DFT results

a-InGaZnO4 obtained at a quenching rate of 270 K ps⁻¹, In atom (with a share of the trapped electrons; neighbours O at 2.06, 2.15 and 2.23 Å; nearest metal Ga at 2.57 Å; 3.79 Å from the defect) at interstitial H (charge -1; as a hydroxyl; nearest metals Zn at 2.6 Å, Zn at 2.7 Å, Zn at 2.8 Å, In at 2.9 Å and In at 3.3 Å) / r2SCAN ΔSCF (remark: not checked against measurements; a learned potential made the glass; metals trap two of the electrons, and in HSE06 such forms are almost never as stable as charge +1; includes a lasting rearrangement of the glass; without the cell's charged background, about 0.2 eV higher per unit of positive charge) / In 3d XPS binding energy shift vs. the mean over In atoms in the defect-free film: -0.15 eV